Computed values

formula & space group & functional & result \\
\hline
YPb$_3$ & Pm-3m & r2SCAN meta-GGA & nearest neighbours (Y–Pb) 3.44 Å \\
Ca$_2$Zn(BO$_3$)$_2$ & C2/m & r2SCAN meta-GGA & elastic constant (C11) 204 GPa; elastic constant (C12) 84.4 GPa; elastic constant (C13) 82.2 GPa; elastic constant (C22) 296 GPa; elastic constant (C23) 62.9 GPa; elastic constant (C33) 185 GPa \\
Y$_2$RuPd & Fm-3m & r2SCAN meta-GGA & plasma frequency 4.08 eV; rms Fermi velocity 5.65 ×10⁵ m/s; resistivity times mean free path 17.7 ×10⁻¹⁶ Ω m² \\
P$_4$O$_6$Se & P2$_1$/c & r2SCAN+rVV10 & mean Bader basin volume (P) 12.0 Å³; mean Bader basin volume (O) 15.4 Å³; mean Bader basin volume (Se) 35.7 Å³ \\
La$_2$Ir$_4$GaGe$_3$ & P-4m2 & r2SCAN meta-GGA & quadrupole coupling size (Ga) 10.7 MHz; highest NQR line (Ga) 5.37 MHz \\
La3Ga3Si & Imm2 & r2SCAN meta-GGA & log moment slope with log volume 1.64; hydrostatic bulk modulus 60.2 GPa \\
Na$_2$Zn(SO$_4$)$_2$·4H$_2$O & P2$_1$/c & r2SCAN meta-GGA & field gradient Vzz (Na) -0.61 ×10²¹ V/m²; field gradient's asymmetry (Na) 0.20; quadrupole coupling size (Na) 1.53 MHz; highest NQR line (Na) 0.770 MHz; field gradient Vzz (Zn) -2.64 ×10²¹ V/m²; field gradient's asymmetry (Zn) 0.37 \\
Rb5I3Br2 & C2/m & HSE06 hybrid DFT & calculated least direct gap 4.88 eV; calculated band gap with spin-orbit coupling 4.56 eV; calculated least direct gap with spin-orbit coupling 4.56 eV \\
Hf$_2$ZnN & R-3m & r2SCAN meta-GGA & quadrupole coupling size (Zn) 32.6 MHz; highest NQR line (Zn) 9.78 MHz; field gradient Vzz (N) -0.51 ×10²¹ V/m²; field gradient's asymmetry (N) 0.00; quadrupole coupling size (N) 0.254 MHz; highest NQR line (N) 0.191 MHz \\
AgPtAuO4 & Imma & r2SCAN meta-GGA & permittivity at 633 nm (ε1) 5.9; permittivity at 633 nm (ε2) 4.9 \\
Pb$_2$PuO$_5$ & C2/m & r2SCAN+U & nearest neighbours (Pu–O) 1.88 Å; nearest neighbours (Pb–O) 2.28 Å \\
Ca$_3$CdS$_4$ & P4/mmm & HSE06 hybrid DFT & calculated band gap 2.55 eV \\
Cs$_2$NbF$_6$ & P-3m1 & r2SCAN meta-GGA & electrons per atom (filled shells, Cs 5p) 5.9; band centre from the valence band top (filled shells, Cs 5p) -9.23 eV; electrons per atom (filled shells, Nb 4d) 2.5; band centre from the valence band top (filled shells, Nb 4d) -5.63 eV; electrons per atom (filled shells, F 2p) 5.6; band centre from the valence band top (filled shells, F 2p) -6.36 eV \\
Sc$_2$HfCu & P4/mmm & r2SCAN meta-GGA & field gradient Vzz (Sc) -1.26 ×10²¹ V/m²; field gradient's asymmetry (Sc) 0.00; quadrupole coupling size (Sc) 6.72 MHz; highest NQR line (Sc) 1.44 MHz; field gradient Vzz (Hf) 0.68 ×10²¹ V/m²; field gradient's asymmetry (Hf) 0.00 \\
BaSr2Sb2 & P-3m1 & r2SCAN+rVV10 & mean Bader charge (Ba) 1.33 e; mean Bader charge (Sr) 1.37 e; mean Bader charge (Sb) -2.04 e \\
Co$_3$Ge$_2$ & Cmcm & r2SCAN meta-GGA & states at the Fermi level 0.48 per eV per atom \\